cubic Ba2BeCl6 (Fm-3m) by r2SCAN+rVV10 -> volume 23.2 Å³/atom
tetragonal Na2CaTeBr2 (I4/mmm) by r2SCAN+rVV10 with independent particles and HSE06's gap, at long wavelengths -> long-wave birefringence by independent particles 0.103, long-wave refractive index by independent particles 1.96
K2TeI6 (P21/c) by r2SCAN+rVV10 -> density 4.34 g/cm³, energy above competing phases -33 meV/atom, cohesive energy 2.31 eV/atom
tetragonal Li3MgPd2Si2 (P-4m2) by r²SCAN -> width of the clear window above the lowest plasmon 0.00 eV, width of the hyperbolic range of photon energy 0.00 eV, chroma C* 75, lightness L* 88, redness a* -6, yellowness b* 75